Simulation summary

Calculations on thermal ALD of Ir on Ir(111) using IrCl(CO)₃ and B₂H₆ (doses: 10 Pa for 2 s then 100 Pa for 10 s, with 5 s purges) with a mean-field microkinetic model on r2SCAN+rVV10//rev-vdW-DF2 (worse than guessing on published processes) (remark: this model missed its lab check; the model has no sink for the precursor's carbon, so any that stays limits growth; saturation is unsure, as dense layers rebuild the surface) yield a lower limit of the ALD temperature window (scanned from 50 to 400 °C) of 150 °C. Calculations on thermal ALD of Rh on Rh(211) using CpRh(C2H4)2 followed by NH₃ (doses: 10 Pa for 2 s then 100 Pa for 10 s, with 5 s purges) with a mean-field microkinetic model on RPBE//rev-vdW-DF2 (worse than guessing on published processes) (remark: this model missed its lab check; every site acts as a step edge in the model; the precursor already loosens a ligand as it lands; the model has no sink for the precursor's carbon, so any that stays limits growth) yield a lower limit of the ALD temperature window (scanned from 50 to 400 °C) of 300 °C. With a mean-field microkinetic model on optB88-vdW//rev-vdW-DF2 (worse than guessing on published processes), we obtain for Cp2Ru + N₂O thermal ALD of Ru on an Ru(0001) substrate (doses: 10 Pa for 2 s then 100 Pa for 10 s, with 5 s purges) (remark: this model missed its lab check; the model has no sink for the precursor's carbon, so any that stays limits growth; near this end, the cycles swing, perhaps falsely, and their mean is taken) a lower limit of the ALD temperature window (scanned from 50 to 400 °C) of 350 °C.